{"formula": "gas-phase reaction Mo(CO)5 + cyclo[NHSiH2NHSiH2] → MoH(cyclo[NSiH2NHSiH2])(CO)5", "case": "second reactant: a molecular model of a silazane ring of two Si; surface modeled: silicon nitride", "xc": "PBE0-D3(BJ)//ωB97X-D3(BJ)", "remark": "not checked against measurements; a structure keeps a stray imaginary mode", "ΔrH(298 K) [kJ/mol]": 29.4}
{"formula": "a-In–Ga–Zn–O with cation ratio In:Ga:Zn = 1:2:1", "case": "O atom (bonded to 2 In and 2 Ga; 3.45 Å from the defect) at an O vacancy holding one H (charge -1; as H on metal; the missing O was bonded to 1 In, 2 Ga and 1 Zn; nearest metals Ga at 1.8 Å, In at 2.0 Å, In at 2.2 Å, Zn at 2.5 Å and In at 3.2 Å)", "xc": "LAK on r2SCAN geometries", "remark": "such values missed their lab check; a learned potential made the glass; the structure isn't a minimum in HSE06; metals trap two of the electrons, and in HSE06 such forms are almost never as stable as charge +1", "electric quadrupole coupling constant C_Q of the O-17 nucleus [MHz]": 3.37}
{"formula": "elementary step BH3* + F* → BH2* + HF* on Mo(111)", "xc": "rev-vdW-DF2", "length of the breaking B-H bond in the transition state [Å]": 1.82, "H–F distance in the transition state, forming bond [Å]": 1.16, "abs(ν_imag) at the TS, rigid slab [cm⁻¹]": 780, "Q_ads^TS (Bader, net) [e]": -1.10, "ΔE_ZPE‡ for the forward reaction [eV]": -0.10}
{"formula": "reaction SiCl3N(CH3)2* → SiCl2N(CH3)2* + Cl* on Si-terminated ZrSi2(021) (axes c < a < b)", "xc": "RPBE//rev-vdW-DF2", "apparent activation barrier, referenced to the gas-phase reactant [eV]": 1.20}
{"formula": "unsupported 8-cation-layer HfO2 (100) slab cleaved from the tetragonal P42/nmc phase", "case": "orientation given for a 3.6 × 3.6 × 5.2 Å bulk cell, each surface carrying 1 adsorbed H2O per 37 Å²", "xc": "r2SCAN+rVV10", "remark": "not checked against measurements; it may have no barrier to the lower form; sensitive to the arrangement of H; only metastable; the k-mesh can miss a band edge", "ionization energy of the surface with the higher vacuum level [eV]": 7.65, "ionisation energy on the lower-vacuum-level side [eV]": 6.54, "electron affinity Eea of the termination with the higher vacuum energy [eV]": 2.94, "E_vac − E_CBM on the side where the vacuum level is lower [eV]": 1.83, "calculated band gap Eg (counting any surface states) [eV]": 4.71}
{"formula": "SnO2 (P42/mnm) with S on 2.08% of the O sites (1.1×10²¹ cm⁻³)", "case": "periodic array of neutral dopants, at the undoped r2SCAN lattice, site symmetry m, no spin-orbit coupling", "xc": "r2SCAN", "remark": "not checked against measurements; another form is close in energy, and other methods may prefer it; the valence band edge is ill-defined", "shift caused by doping in the lowest of the levels split from the top of the valence band [eV]": -0.111, "spectral weight carried by the lowest component of the split valence band maximum [%]": 74, "ΔE on doping of the 2nd-lowest split VBM level [eV]": 0.342, "weight of the second-lowest split VBM level in the spectral function [%]": 19}
{"formula": "reaction Me-amd* + HI* → HMe-amd* + I* on Cu(111)", "case": "HMe-amd: N,N'-dimethylacetamidine, Me-amd: N,N'-dimethylacetamidinate", "xc": "optB88-vdW//rev-vdW-DF2", "remark": "not checked against measurements", "reaction energy E_rxn, non-interacting separate adsorbates [eV]": -1.59}
{"formula": "gas-phase reaction WOBr3 → WOBr2 + Br", "xc": "CCSD(T)//PBE0-D3(BJ)", "remark": "not checked against measurements; a ground state's spin is unsure", "ΔrH(298 K) [kJ/mol]": 301.1}